Sc3AsO6 (P21/c); r²SCAN+rVV10; mass density: 4.10 g/cm³; atomization energy per atom: 6.45 eV atom⁻¹
Co3B2 (No. 62); r2SCAN; mass density: 7.71 g/cm³; ΔE vs. competing phases: 141 meV/atom; atomization energy per atom: 5.40 eV atom⁻¹; Fermi-level density of states: 0.41 per eV per atom
As5F3 (No. 147); r²SCAN+rVV10; mass density: 3.80 g/cm³; ΔE vs. competing phases: 41 meV/atom; atomization energy per atom: 3.35 eV atom⁻¹
La2TiAu4O2 (No. 11); r²SCAN+rVV10; mass density: 11.25 g/cm³; ΔE vs. competing phases: 67 meV/atom; atomization energy per atom: 5.54 eV atom⁻¹; Fermi-level density of states: 0.33 per eV per atom